First-principles data

Formula; Symmetry; Case; Functional; Remark; Result
Ti5Ge3; P63/mcm; Li substituting for Ge, 8.33% Li; r2SCAN; -; "length of lattice vector a 7.542 Å; c lattice constant 5.206 Å; average nearest-neighbor distance at the 11-coordinate dopant site 2.756 Å; ΔV_atom/V_atom 0.051 %"
Pt5Al; C2/m; (100) surface, 5.7 Å thick layer; BEEF-vdW; doubtful: it includes the strain energy of another functional's geometry; specific surface energy 1.53 J m-2
YCo2Si2; I4/mmm; -; SCAN+rVV10; doubtful: it includes the strain energy of another functional's geometry; E_form -0.82 eV/atom
InGa3P2As2; Amm2; Se substituting for As, 1 in 8; PBEsol; -; "computed largest eigenvalue gap in the neighborhood of the Fermi level 0.393 eV; computed E_LUMO − E_HOMO 0.000 eV"
AuCu2GaTe4; I-42m; neutral Te vacancy, 32-atom cell; r2SCAN; -; "average outward relaxation of the first-neighbor shell around the defect 0.754 Å; maximum host-atom displacement Δr_max 0.853 Å"
VCr8; I4/mmm; -; PBEsol; without LO-TO splitting; ω_max(Γ) 371 1/cm
Ti3Ir4In; P4/mmm; In-site Hg, substitution level 1/4; HSE06; -; N(E) within ~0.4 eV of EF 0.369 states/eV per atom
TiNb4; C2/m; -; SG4; -; cell volume per atom 17.3 Å^3/atom
La4As3Se; P2/c; neutral La vacancy (next to 4 As and 2 Se), 32-atom supercell, referenced to the pure elements; LDA; doubtful: it includes the strain energy of another functional's geometry; E_form 5.03 eV
Ag2Al2STe3; C2; -; PBEsol; -; "polycrystalline shear wave velocity 1.862 km s⁻¹; elastic Debye temperature θD 206.9 K"
Sc2ZrGa2; P4/mbm; -; PBEsol; -; bulk modulus 92 GPa
TlMnAlF6; P312; -; PBEsol+U; -; largest atomic spin magnetic moment 4.708 Bohr magnetons
NiBi; Cmcm; (100) surface, 7.4 Å thick layer; HSE03+SOC; -; N(E) within ~0.2 eV of EF 0.560 states/eV per atom
Ba2SrCa; P4mm; neutral Ba-on-Sr antisite, 32-atom cell; HSE06; -; N(E) within ~0.4 eV of EF 1.113 states/eV per atom
thortveitite-type Sc2Ge2O7; -; Ge-site Bi, substitution level 1/6; DSH; doubtful; computed largest eigenvalue gap in the neighborhood of the Fermi level 3.353 eV
K2PbMoWO8; R3m; -; r2SCAN; -; E_form -2.20 eV/atom